Simulation summary

At the r2SCAN+rVV10 level, a neutral Sb vacancy (site 2 of 2) in GeBi2Sb2Te7 in P3m1 (36-atom cell, from the pure elements) (remark: doubtful: it includes the strain energy of another functional's geometry) shows an energy of formation of 2.03 eV.
According to DFT (PBEsol), a neutral C vacancy in Zr3CN2 in P-3m1 (24-atom cell, from the pure elements) has an energy of formation of 1.66 eV.
According to DFT (PBEsol), MoFeAl in I4mm has a compression modulus of 217 GPa.
Experimentally, In2O3 (Ia-3) has an electron affinity of 4.5 eV. According to PBE+rVV10L, the (0001) surface of corundum-type In2O3 in R-3c (4.9 Å film) has an electron affinity χ of 4.53 eV.
According to DFT (PBEsol), the (112̄0) AuInSn surface in R3̄m (9.3 Å film) has a γ_surf of 0.60 J/m2.
At the DFT (LDA) level, a neutral Ge vacancy (site 3 of 3) in SnGe3Si2N8 in Pm (28-atom cell, from the pure elements) (remark: doubtful: it includes the strain energy of another functional's geometry) shows an energy of formation of 9.55 eV.
At the HSEsol level, SnHgS₂ in R3m shows a calculated E_g of 0.92 eV.
At the DFT (r2SCAN) level, F substituting for O (4-fold site) in Li2GeO3 in Cmc21 (1 in 18) shows a net spin magnetisation per cell of 1 μB and a maximum spin magnetic moment on a single atom of 0.137 μB.
At the DFT (r2SCAN) level, the (112̄0) ordered ZnS₀.₇₅Te₀.₂₅ surface in P3m1 (7.8 Å film) (remark: doubtful: it includes the strain energy of another functional's geometry) shows a γ_surf of 0.31 J/m2.
At the DFT (PBE) level, Si in P3̄m1 shows a lattice parameter a of 3.850 Å and a unit-cell parameter c of 6.361 Å.
At the DFT (PBEsol) level, a neutral W vacancy in WMoSi4 in P21/m (24-atom cell) shows a near-Fermi-level density of states (DOS, window half-width ≈ 0.4 eV) of 0.110 states/eV per atom.
According to DFT (r2SCAN), Ga on the Si site (GaSi) in TaIrSi in Pnma (12.5% Ga) has a lattice parameter a of 6.409 Å, a b-axis lattice constant of 3.802 Å, a unit-cell parameter c of 7.298 Å, an average distance from the dopant site to its 9 nearest neighbors of 2.617 Å and a per-atom volume change ΔV/V_0 of 0.667 %.
According to DFT (PBEsol), the (100) MgSc₂V₂Cd surface in Cmmm (3.8 Å film) has a near-Fermi-level density of states (DOS, window half-width ≈ 0.2 eV) of 1.533 states/eV per atom.
At the PBE+D3(BJ) level, a neutral S vacancy (VS) (next to 2 Mo and 1 Ti) in TiMo₂TaS₈ in Pmm2 (24-atom cell) shows a near-Fermi-level density of states (DOS, window half-width ≈ 0.4 eV) of 0.453 states/eV per atom.
At the rev-vdW-DF2 level, a sheet of Hf3ZrSe8 shows a calculated E_g of 0.53 eV.
At the PBE+D3(BJ) level, ordered MgI₁.₂₅Br₀.₇₅ in Cm shows a mean atomic volume of 31.1 Å³ per atom.
According to DFT (PBEsol), the (101) surface of CoSn2 in I4/mcm (6.1 Å film) has a mean nearest-neighbor separation of 2.572 Å, a film thickness t from the outermost nuclear positions of 4.708 Å and a min. internuclear distance of 2.526 Å.
At the DFT (PBE) level, Ag at a substitutional site (AgLi) in Li in P3̄m1 (1 in 72) (remark: doubtful: it includes the strain energy of another functional's geometry) shows a substitution energy E_sub of -0.59 eV.
At the DFT (PBEsol) level, a sheet of PbGeS₃ shows an ionization potential of 5.88 eV.
At the revPBE level, the (010) surface of TiRuO4 in Cmmm (10.0 Å film) shows a vacuum work function of 5.55 eV.
At the DFT (LDA) level, the (010) surface of orthorhombic CsPbBr3 in Pnma (9.1 Å film) shows a calculated E_g^dir of 3.108 eV.
According to DFT (PBEsol), the (11-20) surface of Ni2AsBi in P-6m2 (7.6 Å film) has a mean nearest-neighbor separation of 2.415 Å, a film thickness t from the outermost nuclear positions of 6.220 Å and a min. internuclear distance of 2.324 Å.
At the rev-vdW-DF2 level, the (11-20) surface of In5P2As3 in R3m (8.6 Å film) shows an electron affinity χ of 4.29 eV.
According to DFT (PBE), Zr3TeS2 in R32 (remark: doubtful: differences from other cells or methods may come from unequal k-meshes, smearings or other settings) has a G_H of 66.67 GPa and a Young's modulus (Voigt–Reuss–Hill average) of 167.8 GPa.